Computed values

With ωB97M-V//ωB97X-D3(BJ), we obtain for gaseous BMe2Br (name: bromodimethylborane) an energy of the optimised cation relative to the vertically ionised molecule of -0.11 eV.
With ωB97M-V//ωB97X-D3(BJ), we obtain for gaseous FeOBr (name: bromooxoiron) (remark: spin-contaminated) an energy of the optimised cation relative to the vertically ionised molecule of -0.47 eV.
Calculations on gaseous RhCp(CO)(SMe2) (name: carbonyl(cyclopentadienyl)(dimethyl sulfide)rhodium) with ωB97M-V//ωB97X-D3(BJ) yield an energy of the optimised cation relative to the vertically ionised molecule of -0.35 eV.
With ωB97M-V//ωB97X-D3(BJ), we obtain for gaseous Nb(OEt)2 (name: diethoxoniobium) an energy of the optimised cation relative to the vertically ionised molecule of -0.12 eV and an E(anion, optimized) − E(anion, neutral geometry) of -0.02 eV.
Calculations on gaseous ScH2 (name: scandium dihydride) with ωB97M-V//ωB97X-D3(BJ) (remark: a ground state's spin is unsure) yield an energy of the optimised cation relative to the vertically ionised molecule of -0.20 eV.
With ωB97M-V//ωB97X-D3(BJ), we obtain for gaseous ZrF2(OH) (name: difluoro(hydroxo)zirconium) an energy of the optimised cation relative to the vertically ionised molecule of -0.28 eV and an E(anion, optimized) − E(anion, neutral geometry) of -0.05 eV.
With ωB97M-V//ωB97X-D3(BJ), we obtain for gaseous BMe2I (name: iododimethylborane) an energy of the optimised cation relative to the vertically ionised molecule of -0.12 eV.
Calculations on gaseous MnOCl (name: chlorooxomanganese) with ωB97M-V//ωB97X-D3(BJ) (remark: spin-contaminated; a ground state's spin is unsure) yield an energy of the optimised, rearranged cation relative to the vertically ionised molecule of -0.72 eV.
Calculations on gaseous SiMe3(OtBu) (name: (tert-butoxy)trimethylsilane) with ωB97M-V//ωB97X-D3(BJ) yield an energy of the optimised cation relative to the vertically ionised molecule of -0.45 eV.
With ωB97M-V//ωB97X-D3(BJ), we obtain for gaseous AlHEt (name: ethylhydridoaluminium) an energy of the optimised cation relative to the vertically ionised molecule of -0.82 eV and an E(anion, optimized) − E(anion, neutral geometry) of -0.30 eV.
Calculations on gaseous TiClBr3 (name: tribromochlorotitanium) with ωB97M-V//ωB97X-D3(BJ) yield an energy of the optimised cation relative to the vertically ionised molecule of -0.41 eV and an E(anion, optimized) − E(anion, neutral geometry) of -0.51 eV.
With ωB97M-V//ωB97X-D3(BJ), we obtain for gaseous MnBr(CO)3 (name: bromotricarbonylmanganese) an energy of the optimised cation relative to the vertically ionised molecule of -2.25 eV and an E(anion, optimized) − E(anion, neutral geometry) of -0.26 eV.
Calculations on gaseous MnOBr (name: bromooxomanganese) with ωB97M-V//ωB97X-D3(BJ) (remark: spin-contaminated) yield an energy of the optimised, rearranged cation relative to the vertically ionised molecule of -0.94 eV and an E(anion, optimized) − E(anion, neutral geometry) of -0.17 eV.
With ωB97M-V//ωB97X-D3(BJ), we obtain for gaseous SiH3(NH2) (name: aminosilane) an energy of the optimised cation relative to the vertically ionised molecule of -0.48 eV.
With ωB97M-V//ωB97X-D3(BJ), we obtain for gaseous InBr2I (name: dibromoiodoindium) an energy of the optimised cation relative to the vertically ionised molecule of -0.47 eV and an E(anion, optimized) − E(anion, neutral geometry) of -1.22 eV.
Calculations on gaseous MoO2I2 (name: diiododioxomolybdenum) with ωB97M-V//ωB97X-D3(BJ) yield an energy of the optimised cation relative to the vertically ionised molecule of -0.25 eV and an E(anion, optimized) − E(anion, neutral geometry) of -0.51 eV.
With ωB97M-V//ωB97X-D3(BJ), we obtain for gaseous Mo(CO)(PMe3) (name: carbonyl(trimethylphosphine)molybdenum) an energy of the optimised cation relative to the vertically ionised molecule of -0.59 eV.
With ωB97M-V//ωB97X-D3(BJ), we obtain for gaseous Ir(NH3) (name: ammineiridium) an energy of the optimised cation relative to the vertically ionised molecule of -0.02 eV.
Calculations on gaseous BF3(SMe2) (name: (dimethyl sulfide)trifluoroboron) with ωB97M-V//ωB97X-D3(BJ) yield an energy change of the cation on relaxation from the neutral geometry (cation consists of weakly bound fragments) of -1.57 eV.
With ωB97M-V//ωB97X-D3(BJ), we obtain for gaseous InMe(tBu) (name: (tert-butyl)(methyl)indium) an energy of the optimised cation relative to the vertically ionised molecule of -0.97 eV and an E(anion, optimized) − E(anion, neutral geometry) of -0.31 eV.
Calculations on gaseous OsH (name: osmium monohydride) with ωB97M-V//ωB97X-D3(BJ) yield an energy of the optimised cation relative to the vertically ionised molecule of 0.00 eV.
Calculations on gaseous RuI(CO) (name: carbonyliodoruthenium) with ωB97M-V//ωB97X-D3(BJ) (remark: a ground state's spin is unsure) yield an energy of the optimised cation relative to the vertically ionised molecule of -0.59 eV and an E(anion, optimized) − E(anion, neutral geometry) of -0.17 eV.
With ωB97M-V//ωB97X-D3(BJ), we obtain for gaseous NiHF (name: fluorohydridonickel) (remark: not a one-electron transition, so may not be a spectrum's first strong band) an energy of the optimised, rearranged cation relative to the vertically ionised molecule of -3.85 eV.
Calculations on gaseous MoCp(CO)(NO) (name: carbonyl(cyclopentadienyl)(nitrosyl)molybdenum) with ωB97M-V//ωB97X-D3(BJ) yield an energy of the optimised cation relative to the vertically ionised molecule of -0.28 eV and an E(anion, optimized) − E(anion, neutral geometry) of -0.33 eV.